formula	case	functional	remark	Eem for electron capture at q = +2 (vertical, if radiative) [eV]
monoclinic HfO2	substitutional nitrogen impurity at the oxygen site (N_O), on the O site with 3 Hf neighbours at a mean 2.08 Å, net spin 1 μB at charge +2 and 0 μB at charge +1, in a metastable form at charge +1	r2SCAN meta-GGA	it has rearranged away from the named sites; one charge is never the lowest (negative U); such energies were too low in their lab check	2.03